Calculated properties

| Formula | Symmetry | Method | Result |
|---|---|---|---|
| AgAlSnS4 | I-4 | r²SCAN | G 17 GPa; Young's modulus E 43.1 GPa |
| Tl2SrC2O6 | #166 | r²SCAN | E_form -1.8 eV atom⁻¹ |
| Mn2ScB | #63 | r²SCAN | volume per atom 13 Å³/atom |
| CoNiPr2O6 | #14 | r2SCAN+U | mass density 7.25 g/cm³; formation energy with respect to competing phases -13 meV/atom |
| CdNa4P2 | #166 | r²SCAN | E_form -0.5 eV atom⁻¹ |
| Sr6BiAlB6O18 | #148 | r²SCAN | volume per atom 12 Å³/atom |
| In2SnSe | I-42d | G0W0 from HSE06 with spin-orbit coupling | E_inv (G0W0, negative for inverted bands) 0.06 eV; energy margin of the class assignment at the G0W0 level 0.06 eV |
| Ba2NbO4 | I4/mmm | PBEsol+DMFT at 600 K, paramagnetic | mass enhancement m*/m from DFT+DMFT 1.47; linear specific-heat coefficient γ (DMFT, per f.u.) 13.5 mJ/(mol K²); instantaneous local moment (DFT+DMFT) 1.485 Bohr magnetons; long-time local moment from DMFT 0.40 Bohr magnetons; DMFT spectral gap in the paramagnetic state 0.0 eV |